Within r2SCAN, Sc3Zr2 (C2/c) is found to have a magnetic moment of 0.00 μB per atom.